Computed values

MS2 gives Zr2HfC2N (P-3m1) a volume of 12.4 Å³ per atom.